1. (10-15) twin in WC-type MoP: RPBE (remark: not checked against measurements; a lower structure may exist) work of separation 2.84 J/m²